compound & space group & system & theory & remark & result \\
\hline
Mn$_{2}$NiAl$_{3}$ & P4/mmm & (110) slab, 5.9 Å thick & PBEsol+DMFT & - & largest lasting magnetic moment of any d shell in the paramagnetic regime 3.367 μB; largest instantaneous d-electron local moment 3.533 μB \\
SrCa$_{8}$Bi$_{6}$ & R$\bar{3}$ & - & PET-OMAD-S (machine-learned potential) & - & elastic tensor component C$_{44}$ 22.92 GPa; isotropic Poisson ratio (VRH) 0.294; polycrystalline longitudinal elastic wave velocity v$_{l}$ 2.942 km/s; S-wave velocity of the polycrystalline material 1.588 km/s; elastic Debye temperature θ$_{D}$ 161.9 K \\
Ta$_{3}$NbAs$_{2}$P$_{2}$ & Cm & - & BLYP & - & density of states within about 0.4 eV of the Fermi energy 0.219 states/eV per atom \\
Y2CoIn & Cmcm & - & DFT-PBEsol & - & ΔH$_{f}$ -0.29 eV per atom \\
Bi$_{2}$O$_{2}$S & Pnnm & (100) slab, 5.7 Å thick & DFT-PBEsol & - & E$_{vac}$ − E$_{VBM}$ 5.25 eV \\
Sr4Sb2N & - & (100) film, about 10 Å thick (on the ordered crystal's own axes), with As for the outermost Sb & HSEsol+SOC & - & density of states within about 0.2 eV of the Fermi energy 0.819 states/eV per atom \\
Hf$_{2}$NiSi$_{2}$ & P4/mbm & - & hybrid DFT (HSE06) & - & ΔH$_{f}$ -0.81 eV per atom \\
Sn2Si5 & P1 & - & TM & - & density of states within about 0.4 eV of the Fermi energy 0.104 states/eV per atom \\
Nb$_{5}$C$_{4}$N & R$\bar{3}$m & $\mathrm{S_{N}}$, 1 out of 4 & MACE-MPA-0 (machine-learned potential) & - & substitutional energy 1.48 eV \\
BaIrRhB2 & I-4m2 & (100) surface, 5.8 Å film & HSE12s & doubtful: it includes the strain energy of another functional's geometry & surface energy σ 1.66 J/m^2 \\
Zr$_{2}$Nb$_{2}$C$_{3}$ & R$\bar{3}$m & $\mathrm{Nb_{Zr}}$[0], vs. pure elements, 28 atoms/cell & MACE-MPA-0 (machine-learned potential) & - & energy of formation 0.43 eV \\
Sr$_{2}$NH & R$\bar{3}$m & $\mathrm{Va_{Sr}}$[0], 28 atoms per supercell & SOGGA11-X & - & calculated occupied-unoccupied gap 2.238 eV; total spin moment m$_{s}$ of the cell 2 μB; largest local spin magnetic moment μ$_{spin}$ 0.448 μB \\